Formula; Space group; Functional; Result
Hf2Ru5InB2; P4/mbm; r²SCAN; "imaginary part of the interband dielectric function at 3 eV 21; imaginary part of the interband dielectric function at 5 eV 11"
RbNiCrF6; P312; r2SCAN+U; "valence-band hole effective mass within the ab plane 28 m_e; mh* along c 45 m_e"
Y2NiPdO6; C2/m; r2SCAN+U shifted to the HSE06 gap; "n∞ 2.45; electronic dielectric constant 5.99; n(589 nm) 2.63; Δn (long-wavelength limit) 0.082; double refraction for 589 nm light 0.093; νd 9.0"
NiRhCuIn; F-43m; r²SCAN; electronic DOS at the Fermi energy 0.24 per eV per atom
C14H11ClN2OS; P-1; r2SCAN+rVV10; energy separation ΔE to the next valence band 0.07 eV
Sc3CuGa2; P-3m1; r²SCAN; "real part ε1 of the complex permittivity for 633 nm light 2.9; imaginary permittivity ε″ at 633 nm 21"
MoNiPt6; P4/mmm; r²SCAN; "average net Bader charge per Mo atom 1.31 e; average net Bader charge per Ni atom 0.51 e; average net Bader charge per Pt atom -0.30 e"
ScHf2Fe; Cmcm; r²SCAN; largest on-site spin moment (sphere-integrated) 1.69 μ_B